First-principles data

At the DFT-PBEsol level, the Al2Si2Y(11-20) surface (space group P-3m1, no. 164) (10.4 Å slab) shows a surface energy of 1.20 J/m².

At the DFT-PBE level, the NbZr(001) surface (space group P2_1/m, no. 11) (22.6 Å slab) (remark: doubtful: it includes the strain energy of another functional's geometry) shows a surface energy of 1.62 J/m².

According to PET-OMat-S (machine-learned potential), the Al2AsGaP2(010) surface (space group Imm2, no. 44) (5.9 Å slab) has a surface energy of 0.94 J/m².

At the DFT-PBE level, the Cd2Pb3Te5(100) surface (space group C2/m, no. 12) (6.4 Å slab) (remark: doubtful: it includes the strain energy of another functional's geometry) shows a surface energy of 0.39 J/m².

According to DFT-PBE, the CrNaSe2(11-20) surface (space group R-3m, no. 166) (3.8 Å slab) has a surface energy of 0.41 J/m².

According to PBE+D3(BJ), the beta-silicon nitride(0001) surface (4.4 Å slab) (remark: doubtful: it includes the strain energy of another functional's geometry) has a surface energy of 3.28 J/m². Measurements on Si3N4 (phase not stated) find a mean surface energy of 1.8 J/m² (clean powder).

According to DFT (r2SCAN), the (10-10) surface of ThRh2 (space group P63/mmc) (16.2 Å film) has a surface energy of 1.63 J/m².

At the MACE-MPA-0 (machine-learned potential) level, the As2CaCo2(101) surface (space group I4/mmm, no. 139) (11.2 Å slab) shows a surface energy of 0.96 J/m².